Simulation summary

- Mg3CdHgSeTe4 (Cm): vdW-DF-cx energy relative to the composition-weighted average of Cd$_{4}$HgSeTe$_{4}$ and Mg$_{4}$HgSeTe$_{4}$ in their Imm2 forms -4.410 meV/atom
- zinc-blende calcium telluride, at 1.5 GPa: WC computed direct gap E$_{g}$,dir 3.001 eV
- Ba$_{4}$Ta$_{2}$O$_{9}$ (P6$_{3}$/m): r²SCAN lowest ω$_{opt}$(Γ) (< 0 if imaginary) 37.77 cm^-1, ⟨ε$_{∞}$⟩ 3.634, direction-averaged n(0) 1.906, birefringence Δn (n$_{e}$ − n$_{o}$) -0.103
- RhAsSe (P213), +0.75% biaxial strain in the (111) plane: HSE computed band-gap energy 1.4 eV